First-principles data

[r2SCAN] Ca2LaPt [No. 62]: energy of formation = -0.63 eV per atom
[r2SCAN] Ir3Zn [No. 12]: states at the Fermi level per eV per atom of its element (Ir 5d) = 0.82, states at the Fermi level per eV per atom of its element (Zn 3d) = 0.025